Computed values

Formula	Symmetry	System	Theory	Result
YHfPt6	R-3m	(0001) surface	the study of adsorption in HSE06+D4 (starting from r²SCAN's structures)	E_ads(O) from HSE06+D4 0.60 eV
InAl(BO3)2	C2	neutral O vacancy, O-rich	r²SCAN	defect formation enthalpy ΔH_f 4.93 eV